Computed values

Calculations on an O atom (bonded to 2 In and 1 Zn; 2.90 Å from the defect) (the higher in coupling of 2 such) at an O vacancy (charge 0; the missing O was bonded to 1 In, 2 Ga and 1 Zn; nearest metals In at 1.2 Å, Ga at 1.7 Å, Ga at 2.3 Å, Zn at 2.6 Å and In at 3.6 Å) in amorphous InGaZnO4 (cooled at 270 K/ps) with HSE06 on r2SCAN geometries (remark: such values missed their lab check; a learned potential made the glass) yield an electric quadrupole coupling constant C_Q of the O-17 nucleus of 6.42 MHz.